## Si dangling bond (two O neighbors and one Si neighbor) near the interface between SiO₂ and Si₀.₇₅Ge₀.₂₅(110) pseudomorphically strained to Si, 1.4 Å into the amorphous SiO2 from interface 1, total charge 0, reaction: Si• + H2 → Si-H + H
r2SCAN+rVV10 results
remark: one path at one site in one model; the same calculation in HSE06 missed its lab check
ΔE(∞), reactants and products each at infinite separation: 0.83 eV

## Si dangling bond with two Si and one O back-bonds near the SiO₂/Si(001) interface (model 3), 0.7 Å into the Si from interface 2, total charge 0, reaction: Si• + HF → Si-F + H
r²SCAN results
remark: one path at one site in one model; not checked against measurements
ΔE(∞), reactants and products each at infinite separation: 0.16 eV